Computed values

Crystal; Case; Method; E_strained − E_unstrained [meV per atom]; Uniaxial membrane stress (negative in compression) [N/m]
ordered W0.5Mo0.5SSe; freestanding sheet, uniaxial strain of +3.2% parallel to the shortest primitive vector; PET-MAD-S 1.6+D3(BJ) (machine-learned potential); 11.45; 3.651